When an O atom (bonded to 1 In, 1 Ga and 2 Zn at 1.85 to 2.23 Å) in amorphous In-Ga-Zn-O (In:Ga:Zn = 2:1:2) (defect-free, melt-quenched sample 6) is calculated with r2SCAN meta-GGA (remark: such values missed their lab check; a learned potential made the glass), the quadrupole coupling C_Q of ¹⁷O is -2.81 MHz and the field-gradient asymmetry η is 0.15.
We ran rev-vdW-DF2 on the reaction MoO2(acac)2* → MoO2(CH3C(O)CC(CH3)O)(acac)* + H* on Mo(110) precovered with 14.3 Al per nm² (1.75 nm² cell, acac: acetylacetonate) (remark: this method missed its lab check on clean surfaces' barriers; the barrier may be too high, as the path starts above the reactants' lowest state) and found that its activation barrier from the adsorbed reactant is 1.00 eV, its energy of the transition state relative to the gas-phase reactant is -4.09 eV and its energy of the transition state less that on the clean surface, both relative to the gas is 1.32 eV.
We ran harmonic transition-state theory on optB88-vdW//rev-vdW-DF2 on the reaction Ru(acac)* → Ru(CH3C(O)CHC(CH2)O)* + H* on Al/Ru-terminated RuAl(110) (acac: acetylacetonate) (remark: the same calculation in rev-vdW-DF2 missed its lab check on barriers) and found that its log10 of the forward rate constant in s⁻¹ (200 °C) is 10.1, its log10 of the forward rate constant in s⁻¹ (300 °C) is 10.5, its log10 of the forward rate constant in s⁻¹ (400 °C) is 10.8 and its log10 of the backward rate constant in s⁻¹ (300 °C, per site at unit coverages) is 7.2.
When Mg on Si's site next to P on Si's site in 4H-SiC in P63mc (4H polytype, charge 0, spin 1/2, on the quasi-cubic site of Si and the quasi-cubic site of Si, about C1 symmetry) is calculated with DD-PBE0 on HSE06 geometries, the net spin on all the C atoms is 0.91 electrons, the net spin on all the Mg atoms is 0.05 electrons, the net spin on all the P atoms is 0.00 electrons and the net spin on all the Si atoms is 0.04 electrons.
When an O atom (bonded to 1 O at 1.47 Å and 2 Hf at 2.16 to 2.20 Å; bonded to the added O; 0.1 Å into the amorphous HfO2 from the interface) at interstitial O (charge 0; 0.4 Å into the amorphous In3GaZn2O8 from the interface) in a stack of amorphous HfO2 on amorphous In3GaZn2O8 is calculated with PBEsol ΔSCF on HSE06 geometries (remark: atoms' shifts narrowly missed their lab check; one small model of the interface), the core-level O 1s binding-energy shift (relative to the same atom without the defect) is 2.16 eV, the initial-state part of the O 1s shift (relative to the same atom without the defect) is 2.05 eV and the final-state (screening) part of the O 1s shift (relative to the same atom without the defect) is 0.11 eV.
When a Ga atom (bonded to 4 O; 2.80 Å from the defect) at interstitial H (charge -1; as a hydroxyl; nearest metals Zn at 2.5 Å, Ga at 2.5 Å, Zn at 2.6 Å, Ga at 2.8 Å and Ga at 3.0 Å) in a-Ga-Zn-O (cation ratio Ga:Zn = 5:1) is calculated with r2SCAN meta-GGA (remark: such values missed their lab check; a learned potential made the glass; metals trap two of the electrons), the quadrupole coupling C_Q of ⁷¹Ga is -15.2 MHz and the field-gradient asymmetry η is 0.71.
When CH2CCHCCH adsorbed on Al/Cu-terminated η2-CuAl (001) (b < c < a axis convention) is calculated with detailed balance with unit sticking on rev-vdW-DF2 (remark: this method missed its lab check on binding energies), the log10 of the desorption rate constant in s⁻¹ (200 °C) is -12.5, the log10 of the desorption rate constant in s⁻¹ (300 °C) is -6.9 and the log10 of the desorption rate constant in s⁻¹ (400 °C) is -2.9.
We ran ωB97M-V/C-PCM//B3LYP-D4 on the aqueous cleavage of the Si-O bond of Si(OH)3-OSi(OH)3 (a cluster model of SiO2) by H3PO4 with H3O⁺ (3 further explicit waters, etchant at 1 mol/L, its parts already together, associative path) (remark: this method missed its lab check) and found that its Gibbs energy of the first transition state relative to the separated reactants (Si-O forms and H transfer, 25 °C) is 77.6 kJ/mol, its Gibbs energy of the intermediate relative to the separated reactants (adduct, 25 °C) is 38.5 kJ/mol, its Gibbs energy of the second transition state relative to the separated reactants (Si-O breaks and 2 H transfers, 25 °C) is 74.0 kJ/mol and its Gibbs energy of the product complex relative to the separated reactants (25 °C) is 41.0 kJ/mol.
We ran r2SCAN meta-GGA on the point defect Ni_Ti in rutile (titania) (total magnetic moment 1 μB for q = -1 and 2 μB for q = -2) (remark: depends on the cell's size; such energies were too low in their lab check) and found that its vertical emission energy if radiative (electron capture at charge -1) is 0.68 eV.
We ran PBEsol on HSE06 geometries on the Ta_Hf–C_O center in ordered Hf0.5Zr0.5O2 in Pc (polar orthorhombic phase, Hf and Zr in alternate (001) planes, charge 0, spin 1/2, on the O site with 2 Hf and 1 Zr at a mean 2.11 Å, about C1 symmetry, nucleus: Ta with 1 C at 1.97 Å and 6 O at 2.04 to 2.26 Å, part of the defect, 1.97 Å from the atom with the most spin) (remark: transition-metal guests' couplings missed their lab check; this charge is never the stable one; the orbital term is left out, and may be large; the isotropic part lacks core polarization) and found that its axial ¹⁸¹Ta hyperfine coupling b (A∥ = a + 2b) is -12.3 MHz.
We ran r2SCAN+rVV10 on diamond(100)-(2×1), with one H on each dimer atom, after adsorbing 1.0 HF per nm² (1.01 nm² cell) (remark: a rebuilt layer, which a real surface needn't reach; from a provisional projection) and found that its mean F-C ICOHP (added F bonded to 1 C) is -11.19 eV and its mean F-C bond order ICOBI (added F bonded to 1 C) is 0.84.
When an O vacancy with added N near the interface of amorphous Hf0.5Zr0.5O2 on amorphous SiO2 (1.2 Å into the amorphous Hf0.5Zr0.5O2 from interface 1) is calculated with HSE06 hybrid DFT (remark: one site in one model; the defect moves or rebonds away from this site), the net spin moment (charge state +3) is 2 μB, the length of the N atom's shortest bond, to O (charge state +3) is 1.194 Å, the intrinsic atomic orbital (IAO) charge of the N atom (charge state +3) is -0.18 e and the largest Hirshfeld spin of one atom, on N (charge state +3) is 0.82 μB.